Simulation summary

crystal, symmetry, theory, density of electronic states g(E) within roughly 0.2 eV on either side of the Fermi level [states/eV per atom]
Nb4Mo3Ru, #47, optB86b-vdW, 0.599